Calculated properties

Crystal & Symmetry & System & Method & Seebeck coefficient at 300 K and an electron concentration of 10²⁰ cm⁻³ in the constant relaxation time approximation [μV/K] & S (p-type, 10²⁰ cm⁻³, 300 K, constant τ) [μV/K] \\
\hline
zinc tin antimonide & R3m, No. 160 & temperature: 300, doping: 20 & a constant relaxation time in r2SCAN with spin-orbit coupling & -18 & -9 \\